| Crystal | Symmetry | Method | Remark | Result |
|---|---|---|---|---|
| Sc4HfCN4 | R-3m | r2SCAN | the magnetic order is undecided | maximum local moment m_max 0.10 μB; spontaneous magnetization 0.01 T; modulus of the electron spin polarization P(EF) 31 %; energy gain of the FM state over the most stable alternative spin configuration 0.5 meV per magnetic atom |
| In24VSi11S36 | P1 | r2SCAN | the magnetic order is undecided | maximum local moment m_max 0.93 μB; spontaneous magnetization 0.01 T; energy gain of the FM state over the most stable alternative spin configuration 0.0 meV per magnetic atom |
| Cu8AuGa7O16 | P1 | r2SCAN | - | maximum local moment m_max 0.45 μB; spontaneous magnetization 0.06 T; energy gain of the FM state over the most stable alternative spin configuration 7 meV per magnetic atom |
| Fe5Ir7 | Cmmm | r2SCAN | - | maximum local moment m_max 3.06 μB; spontaneous magnetization 0.16 T; modulus of the electron spin polarization P(EF) 8 %; energy gain of the FM state over the most stable alternative spin configuration -64 meV per magnetic atom |
| BiNi2BP2O10 | P21/m | r2SCAN+U | - | maximum local moment m_max 1.73 μB; spontaneous magnetization 0.00 T; energy gain of the FM state over the most stable alternative spin configuration -2 meV per magnetic atom |
| FeTi16Sn3O40 | P1 | r2SCAN | - | maximum local moment m_max 3.10 μB; spontaneous magnetization 0.00 T; energy gain of the FM state over the most stable alternative spin configuration -4 meV per magnetic atom |
| MnPt5 | C2/m | r2SCAN | - | maximum local moment m_max 4.09 μB; spontaneous magnetization 0.00 T; modulus of the electron spin polarization P(EF) 0.00 %; energy gain of the FM state over the most stable alternative spin configuration -57.2 meV per magnetic atom |
| strontium pernitride | I4/mmm | r2SCAN | - | maximum local moment m_max 0.27 μB; spontaneous magnetization 0.00 T; modulus of the electron spin polarization P(EF) 0.00 %; energy gain of the FM state over the most stable alternative spin configuration -65 meV per magnetic atom |